Simulation summary

Crystal	Space group	System	Functional	Remark	Result
chalcopyrite MgSiN2	I-42d	neutral N vacancy, 32-atom cell	r2SCAN meta-GGA	-	cell spin magnetic moment 1 μB; highest spin moment of any atom 0.135 μB
RbCsGeF6	F-43m, No. 216	neutral Cs vacancy, calculated in a cell of 36 atoms	DFT (PBE)	-	cell spin magnetic moment 1 μB; highest spin moment of any atom 0.044 μB
K2GeAs2	Ibam, No. 72	neutral As vacancy, calculated in a cell of 30 atoms	DFT (PBE)	-	cell spin magnetic moment 1 μB; highest spin moment of any atom 0.109 μB
Zn2MgO3	P1, No. 1	neutral Mg vacancy (site 1 of 2), calculated in a cell of 24 atoms	PBE+D3(BJ)	-	cell spin magnetic moment 2 μB; highest spin moment of any atom 0.428 μB
GaInS3	Cm, No. 8	Ti at the Ga position, dopant: Ti, 16.7%	optB88-vdW	-	cell spin magnetic moment 0.925 μB; highest spin moment of any atom 0.666 μB
ordered Hf0.25Zr0.25Ti0.5O2	I-4, No. 82	neutral Ti vacancy (site 1 of 2), calculated in a cell of 24 atoms	r2SCAN meta-GGA	-	cell spin magnetic moment 4 μB; highest spin moment of any atom 0.711 μB
ordered Na0.5Li0.5NbO3	R3, No. 146	neutral Na vacancy, calculated in a cell of 40 atoms	DFT (PBEsol)	doubtful: the moment doesn't fit the electron count, so bands are partly filled on this k-mesh	cell spin magnetic moment 0.773 μB; highest spin moment of any atom 0.054 μB
ordered WS0.5Se1.5	P3m1, No. 156	neutral W vacancy (next to 3 S and 3 Se), calculated in a cell of 24 atoms	DFT (PBE)	doubtful	cell spin magnetic moment 0.376 μB; highest spin moment of any atom 0.088 μB
In7PAs6	R3, No. 146	Pb at the In position (site 1 of 3), 1-in-14 replacement	vdW-DF-cx	doubtful	cell spin magnetic moment 0.258 μB; highest spin moment of any atom 0.024 μB
MgZnO2	Pmn21	Cu substituting for Zn, 1 in 8	DFT (PBE)	-	cell spin magnetic moment 1 μB; highest spin moment of any atom 0.595 μB
GdO (gadolinium(II) oxide)	F-43m, No. 216	La at the Gd position, 1-in-16 replacement	HSEsol	-	cell spin magnetic moment 120.8 μB; highest spin moment of any atom 7.021 μB
HfO2 (hafnium dioxide)	P4_2/nmc, No. 137	Cu at the Hf position, 1-in-8 replacement	AM05+U	-	cell spin magnetic moment 3 μB; highest spin moment of any atom 0.854 μB
calcite-type cobaltous carbonate	-	neutral C self-interstitial, calculated in a cell of 40 atoms	DFT (PBE)	-	cell spin magnetic moment 2.004 μB; highest spin moment of any atom 2.571 μB
Al5ScN6	R3, No. 146	neutral N vacancy (site 1 of 4), calculated in a cell of 24 atoms	DFT-LDA	doubtful	cell spin magnetic moment 0.418 μB; highest spin moment of any atom 0.021 μB
W3MoSSe7	P3m1	Bi substituting for W (site 3 of 3), 1 in 9	DFT (PBE)	doubtful	cell spin magnetic moment 0.000 μB; highest spin moment of any atom 0.000 μB
Cs2NaYF6 (cesium sodium yttrium fluoride)	Fm-3m, No. 225	S at the F position, dopant: S, 8.33%	revPBE	-	cell spin magnetic moment 1 μB; highest spin moment of any atom 0.900 μB
GaAl3O6	R3	Sn substituting for Al (site 1 of 3), 1 in 12	LAK	-	cell spin magnetic moment 1 μB; highest spin moment of any atom 0.347 μB
ThBaBr6	Pmma, No. 51	neutral Cu interstitial defect, calculated in a cell of 32 atoms	r2SCAN+rVV10	-	cell spin magnetic moment 1 μB; highest spin moment of any atom 0.222 μB
BC2N	Pmm2, No. 25	neutral B vacancy, calculated in a cell of 32 atoms	DFT (PBE)	doubtful: the moment doesn't fit the electron count, so bands are partly filled on this k-mesh	cell spin magnetic moment 0.563 μB; highest spin moment of any atom 0.188 μB
Ca2SiCO6	R32, No. 155	Lu at the Ca position, 1-in-8 replacement	vdW-DF-cx	doubtful	cell spin magnetic moment 0.011 μB; highest spin moment of any atom 0.001 μB
ordered Mg0.6Zn0.4O	R-3m, No. 166	Ag at the Mg position (site 1 of 2), 1-in-12 replacement	DFT (PBE)	-	cell spin magnetic moment 1.001 μB; highest spin moment of any atom 0.360 μB
TiSnPb2O6	R3m, No. 160	In at the Pb position (site 2 of 2), 1-in-6 replacement	DFT (PBEsol)	doubtful	cell spin magnetic moment 0.125 μB; highest spin moment of any atom 0.050 μB
LaSeBr	Pnma, No. 62	S at the Br position, dopant: S, 25%	MS2	-	cell spin magnetic moment 1.001 μB; highest spin moment of any atom 0.338 μB
H2MnO2	C2/m	Bi substituting for Mn, 1 in 6	LDA+U	doubtful: the moment doesn't fit the electron count, so bands are partly filled on this k-mesh	cell spin magnetic moment 4.46 μB; highest spin moment of any atom 4.620 μB
ordered W0.5Mo0.5S2	-	In at the Mo position in a sheet, in-plane strain εxx = εyy = +1%, 16.7% In	DFT (PBEsol)	doubtful	cell spin magnetic moment 0.994 μB
InF3 (indium trifluoride)	R-3c, No. 167	Pb at the In position, 1-in-8 replacement	DFT (PBEsol)	-	cell spin magnetic moment 1 μB; highest spin moment of any atom 0.172 μB
CuPt-type In0.5Ga0.5As	-	neutral As antisite on the In site, calculated in a cell of 28 atoms	HSE06 hybrid DFT	doubtful	cell spin magnetic moment 0.000 μB
cubic CsO4Cl	F-43m	neutral Cs vacancy, 24-atom cell	r2SCAN meta-GGA	-	cell spin magnetic moment 1 μB; highest spin moment of any atom 0.073 μB
ordered Mg0.75Zn0.25Te	P-43m, No. 215	Ag at the Mg position, 1-in-12 replacement	AM05	doubtful	cell spin magnetic moment 0.249 μB; highest spin moment of any atom 0.025 μB
zinc-blende BeSe	F-43m	As substituting for Se, 1 in 27	DFT (PBEsol)	doubtful	cell spin magnetic moment 0.249 μB; highest spin moment of any atom 0.042 μB
Al2SrB2O7	R32, No. 155	neutral B vacancy, calculated in a cell of 36 atoms	DFT (PBEsol)	-	cell spin magnetic moment 3 μB
ZrO2 (zirconium oxide)	C2/m, No. 12	Y at the Zr position (site 2 of 2), dopant: Y, 12.5%	DFT (PBE)	-	cell spin magnetic moment 1 μB; highest spin moment of any atom 0.409 μB